DFT results

Pb₆S₅Se (C2/m), biaxially strained by -1.5% in the (100) plane
functional: PET-OMat-S (machine-learned potential)
volume: 27.1 Å³ per atom